Pt2Si (I4/mmm), +2.4% biaxial strain in the (100) plane
functional: BLYP
density of states within about 0.2 eV of the Fermi level: 0.266 states/eV per atom
mean Fermi velocity: 10.57 10⁵ m/s
energy relative to the unstrained cell: 6.522 meV/atom
mean in-plane stress, positive in tension: 2.522 GPa

rhombohedral Ge₃C (R-3m), biaxially strained by +2.4% in the (0001) plane, cell otherwise fixed
functional: AM05
density of states within about 0.2 eV of the Fermi level: 0.073 states/eV per atom

rhombohedral MoRu₄Co (R3), biaxial ε_∥ = -0.8%, (0001) plane
functional: DFT-r2SCAN
density of states within about 0.2 eV of the Fermi level: 1.172 states/eV per atom
energy relative to the unstrained cell: 3.190 meV/atom
mean in-plane stress, positive in tension: -4.939 GPa

cubic Ti₄N (Pm-3m)
functional: SCAN
density of states within about 0.2 eV of the Fermi level: 0.941 states/eV per atom

1T-VSe₂ (P-3m1)
functional: r²SCAN+rVV10
density of states within about 0.2 eV of the Fermi level: 0.523 states/eV per atom
mean Fermi velocity: 1.815 10⁵ m/s
spin polarisation near the Fermi level: 83.70 %
largest spin moment on one atom: 1.315 μB

inverse Heusler Fe₂CoSi (F-43m)
functional: SCAN
density of states within about 0.2 eV of the Fermi level: 0.322 states/eV per atom
mean Fermi velocity: 4.837 10⁵ m/s
spin polarisation near the Fermi level: 70.77 %
largest spin moment on one atom: 2.778 μB

tetragonal WMoSn (I4/mmm), biaxial ε_∥ = -1%, (001) plane
functional: DFT-r2SCAN
density of states within about 0.2 eV of the Fermi level: 0.283 states/eV per atom
energy relative to the unstrained cell: 4.163 meV/atom
mean in-plane stress, positive in tension: -3.487 GPa

TaV2MoSe6 (R3), at 5 GPa
functional: DFT-PBEsol
density of states within about 0.2 eV of the Fermi level: 0.667 states/eV per atom
spin polarisation near the Fermi level: 24.88 %
largest spin moment on one atom: 0.855 μB

monoclinic Ca₂Ga₃Al (Cm)
functional: BEEF-vdW
density of states within about 0.2 eV of the Fermi level: 0.366 states/eV per atom

orthorhombic CaAu₂ (Imma), keeping the CaZn₂ lattice
functional: r²SCAN+D3(BJ)
density of states within about 0.2 eV of the Fermi level: 0.326 states/eV per atom

cubic LiAgIn₂ (Fm-3m)
functional: DFT-PBEsol
density of states within about 0.2 eV of the Fermi level: 0.296 states/eV per atom
mean Fermi velocity: 12.48 10⁵ m/s
Drude plasma energy (mean over directions): 7.766 eV
resistivity times mean free path, ρλ (mean over directions): 10.28 10⁻¹⁶ Ω m²

B2Al3P3Sb2 (R3m)
functional: DFT-r2SCAN
density of states within about 0.2 eV of the Fermi level: 0.120 states/eV per atom